First-principles data

cubic diamond (carbon), H-vacancy pair (H_i–v_C), charge -2, spin 1/2, about Cs symmetry, nucleus: C with 4 C at 1.53 to 1.55 Å, 2.43 Å from the atom with the most spin, mean of 4 alike by DD-PBE0 on HSE06 geometries -> A_iso(¹³C) 20.1 MHz, axial component b of the carbon-13 hyperfine tensor (A∥ = a + 2b) 2.62 MHz, spin-up minus spin-down electron count in the atom's Voronoi cell 0.020 electrons
4H-silicon carbide [P63mc], vacancy-Ge pair (v_C–Ge_Si), 4H polytype, charge +1, spin 1/2, on the hexagonal site of Si and the quasi-cubic site of C, about Cs symmetry, nucleus: C with 4 Si at 1.85 to 1.89 Å, 1.85 Å from the atom with the most spin, mean of 2 alike by PBEsol on HSE06 geometries -> A_iso(¹³C) 12.5 MHz, axial component b of the carbon-13 hyperfine tensor (A∥ = a + 2b) 2.90 MHz, spin-up minus spin-down electron count in the atom's Voronoi cell 0.030 electrons